First-principles data

compound & symmetry & case & method & result \\
\hline
hexagonal xenon & #194 & - & PBEsol+D3(BJ) & directionally averaged hole effective mass (harmonic mean) 1.258 mₑ \\
Zr4Au4AlGa3 & P-43m & +1% uniaxial strain along [001] & HSE & V/N 20.5 A^3/atom \\
monoclinic C$_{6}$BrI$_{2}$N$_{3}$O$_{6}$ & #5 & - & rVV10 & lowest Γ-point phonon frequency excluding acoustic modes (imaginary reported as negative) 24.95 cm-1 \\
orthorhombic KLaAs & #44 & - & GGA-PBEsol & V/N 30.3 A^3/atom \\